First-principles data

## AuAsTe (space group Cm), (010)-oriented surface, 8.0 Å thick film
DFT (PBEsol) results
average nearest-neighbor distance ⟨dNN⟩: 2.591 Å
height difference between the highest and lowest nuclei in the film: 6.547 Å
min. internuclear distance: 2.506 Å

## HfPt2O6 (space group P-31m), (11-20)-oriented surface, 10.4 Å thick film
DFT (r2SCAN) results
average nearest-neighbor distance ⟨dNN⟩: 1.980 Å
height difference between the highest and lowest nuclei in the film: 9.610 Å
min. internuclear distance: 1.937 Å

## Hf4CN3 (space group P4/mmm), (110)-oriented surface, 9.1 Å thick film
DFT (r2SCAN) results
average nearest-neighbor distance ⟨dNN⟩: 2.173 Å
height difference between the highest and lowest nuclei in the film: 7.081 Å
min. internuclear distance: 2.054 Å

## VCo4Ga3 (space group I4/mmm), (100)-oriented surface, 10.0 Å thick film
DFT (PBEsol) results
average nearest-neighbor distance ⟨dNN⟩: 2.391 Å
height difference between the highest and lowest nuclei in the film: 8.563 Å
min. internuclear distance: 2.287 Å

## CeSbTe, slab model of the (001) surface, ~9 Å thick, outermost Te replaced by S
DFT (PBEsol) results
average nearest-neighbor distance ⟨dNN⟩: 3.087 Å
vertical distance between the top and bottom atoms: 6.132 Å
substituent–host NN distance in the slab: 3.105 Å

## LaGa2Al4 (space group Cmmm), (100)-oriented surface, 8.5 Å thick film
DFT (r2SCAN) results
average nearest-neighbor distance ⟨dNN⟩: 2.688 Å
height difference between the highest and lowest nuclei in the film: 6.936 Å
min. internuclear distance: 2.432 Å

## L12 Fe3Ni, (111)-oriented surface, 6.0 Å thick film
DFT (PBEsol) results
average nearest-neighbor distance ⟨dNN⟩: 2.454 Å
height difference between the highest and lowest nuclei in the film: 4.161 Å
min. internuclear distance: 2.445 Å

## Tl5BiSe4 (space group C2/m), (110) surface, 8.3 Å film
hybrid DFT (HSE06) results
average nearest-neighbor distance ⟨dNN⟩: 2.880 Å
height difference between the highest and lowest nuclei in the film: 8.628 Å
min. internuclear distance: 2.685 Å

## CrMnRuSb (space group F-43m), (110)-oriented surface, 6.5 Å thick film
DFT (PBEsol) results
average nearest-neighbor distance ⟨dNN⟩: 2.563 Å
height difference between the highest and lowest nuclei in the film: 5.010 Å
min. internuclear distance: 2.459 Å

## MgAuBiTe3 (space group P2_1/m), (010)-oriented surface, 8.8 Å thick film
DFT (PBEsol) results
average nearest-neighbor distance ⟨dNN⟩: 2.768 Å
height difference between the highest and lowest nuclei in the film: 7.647 Å
min. internuclear distance: 2.604 Å

## Mn2Fe3Al3 (space group Immm), (010)-oriented surface, 7.9 Å thick film
DFT (PBEsol) results
remark: doubtful
average nearest-neighbor distance ⟨dNN⟩: 2.360 Å
height difference between the highest and lowest nuclei in the film: 6.307 Å
min. internuclear distance: 2.254 Å

## Sr3Zn2Sn4, slab model of the (110) surface, ~9 Å thick, indexed on the ordered crystal's axes, outermost Sn replaced by Si
DFT (PBEsol) results
average nearest-neighbor distance ⟨dNN⟩: 2.801 Å
vertical distance between the top and bottom atoms: 7.290 Å
substituent–host NN distance in the slab: 2.433 Å

## Pd2CuAl3 (space group P4/mmm), (110)-oriented surface, 8.6 Å thick film
DFT (r2SCAN) results
average nearest-neighbor distance ⟨dNN⟩: 2.564 Å
height difference between the highest and lowest nuclei in the film: 6.539 Å
min. internuclear distance: 2.517 Å

## Au6Ag5In, slab model of the (001) surface, ~12 Å thick ({110} of the parent tetragonal lattice), outermost Au replaced by Pd
DFT (PBEsol) results
average nearest-neighbor distance ⟨dNN⟩: 2.782 Å
vertical distance between the top and bottom atoms: 10.26 Å
substituent–host NN distance in the slab: 2.662 Å

## NiCo2Se4 (space group C2/m), (010)-oriented surface, 7.1 Å thick film
DFT (PBEsol) results
average nearest-neighbor distance ⟨dNN⟩: 2.265 Å
height difference between the highest and lowest nuclei in the film: 5.442 Å
min. internuclear distance: 2.221 Å

## Ag2PdO2 (space group Immm), (010)-oriented surface, 9.0 Å thick film
DFT (r2SCAN) results
average nearest-neighbor distance ⟨dNN⟩: 2.140 Å
height difference between the highest and lowest nuclei in the film: 6.854 Å
min. internuclear distance: 2.037 Å

## CaNi2In2 (space group C2/m), (010)-oriented surface, 9.9 Å thick film
DFT (r2SCAN) results
average nearest-neighbor distance ⟨dNN⟩: 2.556 Å
height difference between the highest and lowest nuclei in the film: 8.194 Å
min. internuclear distance: 2.320 Å

## CsCl-type CaPd (space group Pm-3m), (110)-oriented surface, 7.4 Å thick film
DFT (r2SCAN) results
average nearest-neighbor distance ⟨dNN⟩: 2.957 Å
height difference between the highest and lowest nuclei in the film: 5.085 Å
min. internuclear distance: 2.871 Å

## HfFeP (space group Pnma), (100)-oriented surface, 9.3 Å thick film
DFT (r2SCAN) results
average nearest-neighbor distance ⟨dNN⟩: 2.336 Å
height difference between the highest and lowest nuclei in the film: 8.700 Å
min. internuclear distance: 2.129 Å

## Zr3Ga7 (space group C2/m), (100)-oriented surface, 15.0 Å thick film
DFT (r2SCAN) results
average nearest-neighbor distance ⟨dNN⟩: 2.758 Å
height difference between the highest and lowest nuclei in the film: 13.79 Å
min. internuclear distance: 2.697 Å

## CdSn4Se5 (space group I4/m), (100)-oriented surface, 9.3 Å thick film
hybrid DFT (HSE06) results
average nearest-neighbor distance ⟨dNN⟩: 2.733 Å
height difference between the highest and lowest nuclei in the film: 8.592 Å
min. internuclear distance: 2.687 Å

## AuAg5Zn6 (space group C2/m), (100) surface, 13.5 Å film
DFT (r2SCAN) results
average nearest-neighbor distance ⟨dNN⟩: 2.705 Å
height difference between the highest and lowest nuclei in the film: 11.74 Å
min. internuclear distance: 2.679 Å

## Cu2Sn3, slab model of the (0001) surface, ~8 Å thick, outermost Cu replaced by Ag
DFT (PBEsol) results
average nearest-neighbor distance ⟨dNN⟩: 2.596 Å
vertical distance between the top and bottom atoms: 7.703 Å
substituent–host NN distance in the slab: 2.523 Å

## wolframite-type MgMoO4 (space group P2/c), (110)-oriented surface, 3.6 Å thick film
hybrid DFT (HSE06) results
average nearest-neighbor distance ⟨dNN⟩: 1.793 Å
height difference between the highest and lowest nuclei in the film: 3.313 Å
min. internuclear distance: 1.748 Å

## HfTiGe (space group I4/mmm), (001) surface, 14.7 Å film
DFT (r2SCAN) results
average nearest-neighbor distance ⟨dNN⟩: 2.708 Å
height difference between the highest and lowest nuclei in the film: 12.17 Å
min. internuclear distance: 2.673 Å

## Ni4Cu4Zn (space group I4/mmm), (001) surface, 7.1 Å film
DFT (r2SCAN) results
average nearest-neighbor distance ⟨dNN⟩: 2.438 Å
height difference between the highest and lowest nuclei in the film: 5.609 Å
min. internuclear distance: 2.401 Å

## Au3InSb2 (space group I4/mmm), (100)-oriented surface, 7.9 Å thick film
DFT (r2SCAN) results
average nearest-neighbor distance ⟨dNN⟩: 2.761 Å
height difference between the highest and lowest nuclei in the film: 6.279 Å
min. internuclear distance: 2.717 Å

## BaRhIrSn2 (space group P4/nmm), (100)-oriented surface, 9.2 Å thick film
DFT (r2SCAN) results
average nearest-neighbor distance ⟨dNN⟩: 2.748 Å
height difference between the highest and lowest nuclei in the film: 7.158 Å
min. internuclear distance: 2.548 Å

## CaHg2 (space group P6/mmm), (11-20)-oriented surface, 12.2 Å thick film
DFT (r2SCAN) results
average nearest-neighbor distance ⟨dNN⟩: 3.012 Å
height difference between the highest and lowest nuclei in the film: 10.28 Å
min. internuclear distance: 2.853 Å

## Na2SrCoO4 (space group I-4), (100)-oriented surface, 11.4 Å thick film
DFT (r2SCAN) results
average nearest-neighbor distance ⟨dNN⟩: 1.986 Å
height difference between the highest and lowest nuclei in the film: 10.32 Å
min. internuclear distance: 1.703 Å

## LaAg3In2 (space group P6_3/mmc), (10-10)-oriented surface, 4.1 Å thick film
DFT (r2SCAN) results
average nearest-neighbor distance ⟨dNN⟩: 2.883 Å
height difference between the highest and lowest nuclei in the film: 2.593 Å
min. internuclear distance: 2.764 Å

## BaCuPS4 (space group I-4), (100)-oriented surface, 6.8 Å thick film
hybrid DFT (HSE06) results
average nearest-neighbor distance ⟨dNN⟩: 2.234 Å
height difference between the highest and lowest nuclei in the film: 5.278 Å
min. internuclear distance: 1.998 Å